{"compound": "orthorhombic Al2 Ru1", "space_group": "No. 70", "method": "GGA-PBEsol", "formation energy [eV/atom]": -0.7}
{"compound": "orthorhombic Mo1 N2 Nb1", "space_group": "No. 25", "method": "GGA-PBEsol", "formation energy [eV/atom]": -0.9}